Computed values

[HSE06 on r2SCAN geometries] amorphous ternary oxide containing gallium and zinc in a mole ratio of 1 to 5, Zn atom (bonded to 3 O and 1 H; to 4 O without the defect; 1.67 Å from the defect) at interstitial H (charge -1; as H on metal; nearest metals Zn at 1.6 Å, Zn at 1.7 Å, Ga at 3.3 Å, Zn at 3.4 Å and Zn at 3.5 Å) (remark: such values missed their lab check; a learned potential made the glass; usually not the lowest form at this charge; includes a lasting rearrangement of the glass): quadrupole coupling C_Q of ⁶⁷Zn = 27.9 MHz
[LAK on r2SCAN geometries] amorphous ternary oxide containing gallium and zinc in a mole ratio of 2 to 1, Zn atom (bonded to 4 O; 3.82 Å from the defect) at an O vacancy (charge 0; the missing O was bonded to 3 Ga; nearest metals Ga at 1.4 Å, Ga at 1.6 Å, Ga at 2.0 Å, Zn at 3.4 Å and Ga at 3.5 Å) (remark: such values missed their lab check; a learned potential made the glass): quadrupole coupling C_Q of ⁶⁷Zn = -32.3 MHz
[DFT-r2SCAN] amorphous In-Ga-Zn-O (In:Ga:Zn = 2:1:3), Zn atom (bonded to 4 O; 2.85 Å from the defect) at interstitial H (charge -1; as a hydroxyl; nearest metals In at 2.5 Å, In at 2.5 Å, Zn at 2.9 Å, In at 2.9 Å and Zn at 3.0 Å) (remark: such values missed their lab check; a learned potential made the glass; metals trap two of the electrons, and in HSE06 such forms are almost never as stable as charge +1; includes a lasting rearrangement of the glass): quadrupole coupling C_Q of ⁶⁷Zn = 40.9 MHz, field-gradient asymmetry η = 0.17
[LAK on r2SCAN geometries] amorphous ternary oxide containing indium and zinc in a mole ratio of 1 to 5, Zn atom (bonded to 4 O; 2.49 Å from the defect) at interstitial H (charge -1; as a hydroxyl; nearest metals Zn at 2.0 Å, Zn at 2.3 Å, Zn at 2.5 Å, Zn at 2.5 Å and Zn at 2.8 Å) (remark: such values missed their lab check; a learned potential made the glass; it may ionize in a larger cell; metals trap two of the electrons, and in HSE06 such forms are almost never as stable as charge +1): quadrupole coupling C_Q of ⁶⁷Zn = 21.9 MHz
[HSE06 on r2SCAN geometries] amorphous Ga-Zn oxide (Ga:Zn = 1:2), Zn atom (bonded to 4 O; 3.02 Å from the defect) at an O vacancy holding one H (charge +1; as H on metal; the missing O was bonded to 3 Ga; nearest metals Ga at 1.8 Å, Ga at 1.9 Å, Ga at 2.5 Å, Zn at 3.4 Å and Zn at 3.6 Å) (remark: such values missed their lab check; a learned potential made the glass; includes a lasting rearrangement of the glass): quadrupole coupling C_Q of ⁶⁷Zn = 11.7 MHz
[DFT-r2SCAN] amorphous ternary oxide containing indium and zinc in a mole ratio of 2 to 1, Zn atom (bonded to 5 O at 1.95 to 2.36 Å), defect-free, quenched sample 5 (remark: such values missed their lab check; a learned potential made the glass): quadrupole coupling C_Q of ⁶⁷Zn = -15.9 MHz, field-gradient asymmetry η = 0.67
[HSE06 on r2SCAN geometries] amorphous In-Ga-Zn-O (In:Ga:Zn = 1:2:1), Zn atom (bonded to 5 O at 1.94 to 2.35 Å), defect-free, quenched sample 8 (remark: such values missed their lab check; a learned potential made the glass): quadrupole coupling C_Q of ⁶⁷Zn = 24.0 MHz
[DFT-r2SCAN] amorphous In-Ga-Zn-O (In:Ga:Zn = 1:1:4), Zn atom (bonded to 5 O; 3.87 Å from the defect) at an O vacancy holding two H (charge 0; as two H on metals; the missing O was bonded to 2 In and 2 Zn; nearest metals In at 2.0 Å, Zn at 2.1 Å, Zn at 2.2 Å, In at 2.9 Å and Ga at 3.1 Å) (remark: such values missed their lab check; a learned potential made the glass; the sign means little, as η is near 1): quadrupole coupling C_Q of ⁶⁷Zn = -28.6 MHz, field-gradient asymmetry η = 0.97
[DFT-r2SCAN] amorphous In-Ga-Zn oxide (In:Ga:Zn = 1:4:1), Zn atom (bonded to 4 O at 1.92 to 2.05 Å), defect-free, quenched sample 6 (remark: such values missed their lab check; a learned potential made the glass): quadrupole coupling C_Q of ⁶⁷Zn = 23.7 MHz, field-gradient asymmetry η = 0.26
[HSE06 on r2SCAN geometries] amorphous ternary oxide containing indium and zinc in a mole ratio of 1 to 2, Zn atom (bonded to 4 O; 2.37 Å from the defect) at interstitial H (charge +1; as a hydroxyl; nearest metals Zn at 2.4 Å, Zn at 2.4 Å, Zn at 2.5 Å, Zn at 2.6 Å and In at 2.6 Å) (remark: such values missed their lab check; a learned potential made the glass): quadrupole coupling C_Q of ⁶⁷Zn = 14.5 MHz
[HSE06 on r2SCAN geometries] amorphous In-Ga-Zn-O (In:Ga:Zn = 1:3:6), Zn atom (neighbours O at 1.90, 1.90 and 2.00 Å; H at 1.63 Å; nearest metal Zn at 2.82 Å; 1.63 Å from the defect) at interstitial H (charge -1; as H on metal; nearest metals Zn at 1.6 Å, Zn at 1.7 Å, Zn at 2.8 Å, Zn at 2.8 Å and Ga at 2.9 Å) (remark: such values missed their lab check; a learned potential made the glass; usually not the lowest form at this charge; includes a lasting rearrangement of the glass): quadrupole coupling C_Q of ⁶⁷Zn = 8.7 MHz, field-gradient asymmetry η = 0.77
[LAK on r2SCAN geometries] amorphous In-Ga-Zn-O (In:Ga:Zn = 5:1:6), Zn atom (bonded to 4 O; 3.34 Å from the defect) at interstitial H (charge -1; as H on metal; nearest metals Zn at 1.7 Å, In at 1.9 Å, Zn at 2.2 Å, Zn at 3.3 Å and In at 3.5 Å) (remark: such values missed their lab check; a learned potential made the glass; usually not the lowest form at this charge): quadrupole coupling C_Q of ⁶⁷Zn = 26.7 MHz
[DFT-r2SCAN] amorphous In-Ga-Zn-O (In:Ga:Zn = 3:1:1), Zn atom (bonded to 4 O; 2.24 Å from the defect) at an O vacancy holding one H (charge -1; as H on metal; the missing O was bonded to 2 In and 2 Zn; nearest metals Zn at 1.7 Å, In at 1.9 Å, Zn at 2.2 Å, In at 2.4 Å and Zn at 3.3 Å) (remark: such values missed their lab check; a learned potential made the glass; it may ionize in a larger cell; metals trap two of the electrons, and in HSE06 such forms are almost never as stable as charge +1): quadrupole coupling C_Q of ⁶⁷Zn = 27.6 MHz, field-gradient asymmetry η = 0.64
[DFT-r2SCAN] amorphous ternary oxide containing indium and zinc in a mole ratio of 1 to 1, Zn atom (bonded to 4 O; 3.47 Å from the defect) at an O vacancy with one H 4.2 Å away (charge +1; as H on metal; the missing O was bonded to 3 In and 1 Zn; the metals nearest to the vacant site are In at 2.0 Å, In at 2.3 Å, In at 2.5 Å, Zn at 2.6 Å and Zn at 2.6 Å) (remark: such values missed their lab check; a learned potential made the glass): quadrupole coupling C_Q of ⁶⁷Zn = 21.8 MHz, field-gradient asymmetry η = 0.48
[DFT-r2SCAN] amorphous Ga-Zn oxide (Ga:Zn = 1:1), Zn atom (bonded to 4 O; 3.72 Å from the defect) at an O vacancy holding one H (charge +1; as H on metal; the missing O was bonded to 2 Ga and 1 Zn; nearest metals Ga at 1.5 Å, Ga at 2.1 Å, Zn at 2.3 Å, Ga at 3.3 Å and Ga at 3.4 Å) (remark: such values missed their lab check; a learned potential made the glass): quadrupole coupling C_Q of ⁶⁷Zn = 16.2 MHz, field-gradient asymmetry η = 0.34
[DFT-r2SCAN] amorphous In-Ga-Zn oxide (In:Ga:Zn = 1:1:2), Zn atom (bonded to 4 O at 1.90 to 2.03 Å) (the lower in coupling of 2 such), defect-free, quenched sample 8 (remark: such values missed their lab check; a learned potential made the glass): quadrupole coupling C_Q of ⁶⁷Zn = -21.5 MHz, field-gradient asymmetry η = 0.65